[r2SCAN] ErMgAg in P-62m, (11-20) surface: surface energy γ = 1.09 J m-2
[HSE06] CrAsO₄ in I4₁md: theoretical minimum direct band gap = 2.60 eV, theoretical density = 5.57 g/cc, energy relative to the most stable decomposition products = 36 meV per atom
[HSE06] magnesium scandium hafnium nitride (MgScHfN₃) in P3₁12: theoretical minimum direct band gap = 2.48 eV, theoretical band gap with SOC = 1.62 eV
[r2SCAN+rVV10] Ba5Ge5N2 in Imm2: mean atomic volume = 26.1 Å³/atom
[r2SCAN+rVV10] Si₄B₆O₁₇ in C2: mean atomic volume = 19.6 Å³/atom
[r2SCAN] titanium oxide (TiO₂) in C2/m: Wulff-averaged surface energy = 0.42 J m-2, percentage area of the main crystallographic form in the equilibrium habit = 63 %, flatness of the minimum-surface-energy crystal shape = 3.22, elongation of the crystal's equilibrium form = 1.11, sphericity Ψ of the equilibrium particle shape = 0.70, E_f of a 5 nm nanoparticle = -3.189 eV/atom; vs observed: TiO2 (rutile, P42/mnm): mean surface energy = 2.2 J/m² (surface enthalpy)
[r2SCAN] strontium lanthanum titanium nitride (SrLaTiN₃) in C2/c: theoretical density = 5.27 g/cc, energy relative to the most stable decomposition products = -16 meV per atom, cohesive energy = 5.73 eV/atom
[r2SCAN+rVV10] Bi₁₆MoSb₁₅Te₄₇I in Cm: theoretical density = 6.97 g/cc, energy relative to the most stable decomposition products = 23 meV per atom, cohesive energy = 2.79 eV/atom, density of states at the Fermi level = 0.16 per eV per atom
[r2SCAN] intermetallic Zr₂IrAl₃(112̄0) in R3̄m: surface energy γ = 2.03 J m-2
[r2SCAN+U ΔSCF, scaled to measurement] Gd₂ThSiO₄N₂ in Cmc2₁: estimated energy of the first Ce³⁺ 4f–5d absorption band = 2.43 eV
[r2SCAN+U] calcium iron oxide (Ca₄Fe₁₄O₂₅) in R32: mean atomic volume = 11.5 Å³/atom
[r2SCAN] intermetallic Fe₃Al₁₃ in R3c: √⟨v_F²⟩ = 2.17 10⁵ m/s, plasma frequency for light polarized along a = 1.67 eV, unscreened plasma frequency along b = 1.67 eV, intraband plasma frequency for c-axis polarisation = 2.40 eV